Calculated properties

Na$_{4}$RuO$_{4}$ in I4/m, no. 87 by LAK → effective mass of electrons 5.60 m0
ordered Ga$_{0.5}$Al$_{0.5}$N in P3m1, no. 156, -1% biaxial strain in the (0001) plane by r2SCAN → effective mass of electrons 0.25 m0